Simulation summary

Compound & Symmetry & Method & Atomic volume [Å³/atom] \\
\hline
HfTi2Au6 & C2/m & DFT (r2SCAN) & 17.6 \\